DFT results

Compound; Symmetry; Case; Theory; Remark; ΔH_f [eV per atom]
Cu3CoCd2Mg2; P4/mmm, no. 123; superlattice with 2/2 periodicity; r2SCAN-L; doubtful: it includes the strain energy of another functional's geometry; 0.02